DFT results

HSE06 on r2SCAN+rVV10 geometries predicts that an isolated slab with 8 metal-atom layers built from bulk P21/c Hf0.5Zr0.5O2 in the (011) orientation (ordering: alternating Hf/Zr planes, biaxial strain: +1.5%, adsorbates: none) (remark: this method missed its lab check; the k-mesh can miss a band edge) has a bulk-referenced ionization potential on the side with the higher vacuum level of 6.86 eV and a bulk-referenced ionization potential on the side with the lower vacuum level of 6.84 eV.

r2SCAN ΔSCF on r2SCAN+rVV10 geometries predicts that a C atom (bonded to 2 H, N and C) of intact adsorbed AlH3(NEtMe2) on α-cristobalite SiO2(101) surface with 4.9 single silanol groups per nm² (θ = 0.61 nm⁻²) (remark: not checked against measurements) has a core-level C 1s binding-energy shift (relative to C bonded to 2 H, N and C in gaseous AlH3(NEtMe2)) of -0.42 eV, an initial-state part of the C 1s shift (relative to C bonded to 2 H, N and C in gaseous AlH3(NEtMe2)) of 0.19 eV and a final-state (screening) part of the C 1s shift (relative to C bonded to 2 H, N and C in gaseous AlH3(NEtMe2)) of -0.61 eV.

RPBE gives a single Pt adatom on two layers of pseudomorphic Pt on Ir(111) (remark: not checked against measurements; the added element's arrangement is assumed) a surface migration energy by the hopping mechanism, easiest direction of 0.234 eV.

rev-vdW-DF2 predicts that the surface reaction CH3CH* → CH3* + CH* on the Si termination of HfSi(210) indexed with b < c < a (remark: not checked against measurements) has a ΔrE for separately adsorbed species of 0.56 eV.